First-principles data

## a-SiO₂ with a surface OH coverage of 4.1 per nm², reaction O-H* + MoF6 → O-MoF5* + HF at a full inhibitor layer of acetic acid (bound by AcOH + OH* → C2H3O2* + H2O; 3.4 per nm²), 1.45 nm² supercell
HSE06-D3(BJ)//r2SCAN+rVV10 results
remark: not checked against measurements; one patch of a glass that a learned potential made; the slab has a lower form
transition-state energy (relative to the separated reactants): 1.86 eV
activation barrier (from the adsorbed state): 2.22 eV
reaction energy (from the separated reactants to the adsorbed products): 1.36 eV
reaction energy (from the separated reactants to the separated products): 1.02 eV